AlOZr₃ (Cmcm, no. 63) | DFT (r2SCAN) | mean interband ε2 from 800 to 2500 nm 29
C₂MoSc₂ (C2/c, no. 15) | DFT (r2SCAN) | mean interband ε2 from 800 to 2500 nm 26
Y3ZrAl8 (R3m) | DFT (r2SCAN) | mean interband ε2 from 800 to 2500 nm 32
Ca3AlSi3 (C2/m) | DFT (r2SCAN) | mean interband ε2 from 800 to 2500 nm 21
As₂PSc₆Te₃ (C2/m, no. 12) | DFT (r2SCAN) | mean interband ε2 from 800 to 2500 nm 5.7
Al₃Rh₂RuSc₃ (P6̄2m, no. 189) | DFT (r2SCAN) | mean interband ε2 from 800 to 2500 nm 36
Cu₃MgSc₂ (P3̄m1, no. 164) | DFT (r2SCAN) | mean interband ε2 from 800 to 2500 nm 28
AlCo₂Pt₂Ti₂Zn (P4̄m2, no. 115) | DFT (r2SCAN) | mean interband ε2 from 800 to 2500 nm 16
Be₃MnTi₄ (P4/mmm, no. 123) | DFT (r2SCAN) | mean interband ε2 from 800 to 2500 nm 28
Co₆Ge₆U (P6/mmm, no. 191) | DFT (r2SCAN) | mean interband ε2 from 800 to 2500 nm 31
Cu₃Pd₅ (Fmmm, no. 69) | DFT (r2SCAN) | mean interband ε2 from 800 to 2500 nm 44
PdRh₂Te₆ (C2/m, no. 12) | r2SCAN+rVV10 | mean interband ε2 from 800 to 2500 nm 27
Cu₅Pd₅Pt₂ (C2/m, no. 12) | DFT (r2SCAN) | mean interband ε2 from 800 to 2500 nm 47
Hf₃Ir₂Mn (P4/mmm, no. 123) | DFT (r2SCAN) | mean interband ε2 from 800 to 2500 nm 20
HfMn₂Ti₆ (C2/m, no. 12) | DFT (r2SCAN) | mean interband ε2 from 800 to 2500 nm 36
Mg2AgGaAl (P21/m) | DFT (r2SCAN) | mean interband ε2 from 800 to 2500 nm 41
Au₂Bi₄Ni (R3̄m, no. 166) | r2SCAN+rVV10 | mean interband ε2 from 800 to 2500 nm 58
Cu₂Ge₄La₃Pt₂ (Immm, no. 71) | DFT (r2SCAN) | mean interband ε2 from 800 to 2500 nm 29
Cu₆In₆Zr (Immm, no. 71) | DFT (r2SCAN) | mean interband ε2 from 800 to 2500 nm 38
CrMo₃V₄ (P4/mmm, no. 123) | DFT (r2SCAN) | mean interband ε2 from 800 to 2500 nm 41
Lu₇Ni₂Te₂ (Imm2, no. 44) | DFT (r2SCAN) | mean interband ε2 from 800 to 2500 nm 26
UFe2P2 (I4/mmm) | DFT (r2SCAN) | mean interband ε2 from 800 to 2500 nm 28
AsSb₂Sc₄Te (P2/m, no. 10) | DFT (r2SCAN) | mean interband ε2 from 800 to 2500 nm 8.8
MnScSi (P4/nmm, no. 129) | DFT (r2SCAN) | mean interband ε2 from 800 to 2500 nm 27